{"formula": "C23H6F10O2S2", "sg": "P-1", "case": "at 2 GPa", "xc": "rVV10", "mean electron mass [electron masses]": 5.04}
{"formula": "SnGeS2Se2", "sg": "Cm, No. 8", "case": "biaxial ε_∥ = +2%, (100) plane", "xc": "AK13", "remark": "doubtful", "mean electron mass [electron masses]": 0.60}